Computed values

SOGGA run on Ga2InB3N6 (P-62m) (remark: doubtful) finished: average high-frequency dielectric constant = 5.195, direction-averaged n(0) = 2.279
DFT-PBEsol run on MgRbAs (P4/nmm, tetragonal) (remark: doubtful) finished: average high-frequency dielectric constant = 7.112, direction-averaged n(0) = 2.667
DFT-PBEsol run on BeHgMgS3 (P3m1, trigonal) (remark: doubtful) finished: average high-frequency dielectric constant = 6.141, direction-averaged n(0) = 2.478
DFT-PBEsol run on ordered AlP0.2As0.6Sb0.2 (Imm2, orthorhombic) (remark: doubtful) finished: average high-frequency dielectric constant = 9.873, direction-averaged n(0) = 3.142
DFT-PBEsol run on Al3Ga2InN6 (P3m1, trigonal), (0001) biaxial strain, ε = -2.25% (remark: doubtful) finished: average high-frequency dielectric constant = 5.587, direction-averaged n(0) = 2.364
DFT-PBEsol run on KSnP (P63mc) (remark: doubtful) finished: average high-frequency dielectric constant = 9.308, direction-averaged n(0) = 3.051
DFT-PBEsol run on Pb4MgS5 (I4) (remark: doubtful) finished: average high-frequency dielectric constant = 13.61, direction-averaged n(0) = 3.689
DFT-PBEsol run on rutile SnO2 (P42/mnm, tetragonal) (remark: doubtful) finished: average high-frequency dielectric constant = 4.636, direction-averaged n(0) = 2.153 [experimental value: electronic permittivity 4 (rutile, directional average), refractive index 1.997 (tetragonal, 293 K)]